r2SCAN+U run on NiTiTeO6 (P-31c) finished: maximal altermagnetic spin-splitting energy = 0.11 eV, altermagnetic (AM) stabilisation energy ΔE = min(E_non-AM) − min(EAM) = 0.9 meV per magnetic atom
r2SCAN meta-GGA run on cavoite (CaV3O7) finished: maximal altermagnetic spin-splitting energy = 0.01 eV, average altermagnetic spin splitting = 0.001 eV, altermagnetic (AM) stabilisation energy ΔE = min(E_non-AM) − min(EAM) = 0.0 meV per magnetic atom
r2SCAN meta-GGA run on orthorhombic BaCoN (#62) finished: maximal altermagnetic spin-splitting energy = 0.04 eV, average altermagnetic spin splitting = 0.004 eV, altermagnetic (AM) stabilisation energy ΔE = min(E_non-AM) − min(EAM) = 1.6 meV per magnetic atom
r2SCAN+U+rVV10 run on libethenite-type cobalt hydroxide phosphate finished: maximal altermagnetic spin-splitting energy = 0.13 eV, average altermagnetic spin splitting = 0.008 eV, altermagnetic (AM) stabilisation energy ΔE = min(E_non-AM) − min(EAM) = 3.7 meV per magnetic atom
r2SCAN meta-GGA run on hexagonal Sm3FeAlS7 (#173) finished: maximal altermagnetic spin-splitting energy = 0.10 eV, average altermagnetic spin splitting = 0.018 eV, altermagnetic (AM) stabilisation energy ΔE = min(E_non-AM) − min(EAM) = 0.0 meV per magnetic atom
r2SCAN+U run on orthorhombic YFO (#62) finished: maximal altermagnetic spin-splitting energy = 0.14 eV, average altermagnetic spin splitting = 0.020 eV, altermagnetic (AM) stabilisation energy ΔE = min(E_non-AM) − min(EAM) = 28.2 meV per magnetic atom
r2SCAN+U run on orthorhombic Ba2CeMnO5 (#62) finished: maximal altermagnetic spin-splitting energy = 0.01 eV, average altermagnetic spin splitting = 0.003 eV, altermagnetic (AM) stabilisation energy ΔE = min(E_non-AM) − min(EAM) = 1.0 meV per magnetic atom
r2SCAN meta-GGA run on orthorhombic yttrium orthochromite finished: maximal altermagnetic spin-splitting energy = 0.10 eV, average altermagnetic spin splitting = 0.016 eV, altermagnetic (AM) stabilisation energy ΔE = min(E_non-AM) − min(EAM) = 4.4 meV per magnetic atom